Computed values

With r2SCAN with HSE06 band edges, we obtain for a sodium-on-indium substitution (Na_In) in InAl3P4 (P-43m, cubic) (an ordered alloy) an upper limit of the stable charge-state range of 1 e and a lower end of the stable charge-state range of -2 e.
Calculations on a gold-on-tantalum substitution (Au_Ta) in ferroelectric LiTaO3 with r2SCAN with HSE06 band edges (remark: the carriers may be the host's own; a charge may not be stable; a further charge may be stable) yield an upper limit of the stable charge-state range of 3 e.
Calculations on a nickel interstitial (Ni_i) in GaAlSb2 (P-4m2, tetragonal) (an ordered alloy) with HSE06 (remark: a lower state may be missing; this method missed its lab check) yield an upper limit of the stable charge-state range of 1 e and a lower end of the stable charge-state range of 0.00 e.
Calculations on Sc on Zr's site in HfZrO4 (Cmmm) with HSE06 (remark: a further charge may be stable; not checked against measurements) yield an upper limit of the stable charge-state range of 1 e and a lower end of the stable charge-state range of -1 e.